Calculated properties

Compound & Symmetry & Functional & Formation enthalpy [eV atom⁻¹] \\
\hline
RbSbS6 & P21/c & r2SCAN+rVV10 & -0.43 \\
Rb$_2$Rh(IO$_3$)$_6$ & R$\bar{3}$ & r2SCAN meta-GGA & -0.61 \\
FrAm(PO$_4$)$_2$ & C2/m & r2SCAN meta-GGA & -2.44 \\
La2Ni3 & Cmcm & r2SCAN meta-GGA & -0.26 \\
Li$_3$SmDy$_2$S$_6$ & C2/m & r2SCAN meta-GGA & -2.11 \\
Ge3 Ni5 Tb1 & Pnma & r2SCAN meta-GGA & -0.53 \\
LuOsB$_2$ & Pnma & r2SCAN meta-GGA & -0.69 \\
Co$_2$P$_5$O$_{15}$ & P2/c & r2SCAN+U & -2.16 \\